First-principles data

compound; symmetry; system; functional; remark; result
(001)-oriented Ba3Ti3O8 surface; P4/mmm; -; r²SCAN; on (001), next to Ba, O and Ti; "kinetic barrier to dissociative adsorption of H2 gas with the r2SCAN meta-GGA 0.34 eV; H2 dissociation barrier relative to the adsorbed molecule at the r2SCAN level 0.48 eV; r2SCAN TS energy for H2 dissociation relative to the gas-phase molecule and clean surface 0.34 eV; r2SCAN final-state (FS) energy of H2 split into neighbouring adsorbates -0.42 eV"
CoMo3Sb4O4F36; P1; -; r2SCAN+rVV10; the magnetic order is undecided; net magnetic moment μ 0.06 Bohr magnetons per atom
PbBi2O6; P42/mnm; -; r²SCAN; -; average volume per atom 14.9 Å3/atom
SrIrAl4Si2; P4/mmm; (001) surface; r²SCAN; -; work function Φ 2.40 eV
Y2GeS; I41/amd; (001) surface; r²SCAN; -; work function Φ 3.77 eV
TiGe2; P6222; dilute Ga solute; r²SCAN; -; "enthalpy of dissolution per Ga atom 0.14 eV; solution energy of Ga at the solubility limit 0.23 eV; change in supercell volume due to one Ga atom 0.8 Å3; heat of solution at saturation minus that from the element 0.09 eV"
Y6O; Pnma; -; r²SCAN; -; bulk modulus 52 GPa
Ti3IrN; Imma; -; r²SCAN; -; "elastic shear modulus 99 GPa; elastic modulus (E) 257 GPa"